NdRh2GeSi (P4/mmm, No. 123) was studied in r²SCAN (remark: 4f moments left out), where its net magnetic moment μ equals 0.00 μB per atom.
Within r²SCAN+rVV10, scandium copper oxide (Sc3CuO) (Pm-3m, No. 221) is found to have a mass per unit volume of 4.45 g/cm^3, a decomposition energy ΔEd (compound minus competing phases) of 107 meV per atom, a cohesive energy (E_coh) of 5.32 eV per atom and a D(EF) of 0.74 per eV per atom.
LaPtSbO6 (P312, No. 149) was studied in HSE06, where its computed band gap Eg equals 4.16 eV.
Within r²SCAN, a (112)-oriented surface of La-Ni-In compound LaNiIn4 (Cmcm, No. 63) is found to have an Ead (intact H2S, r2SCAN) of -0.94 eV.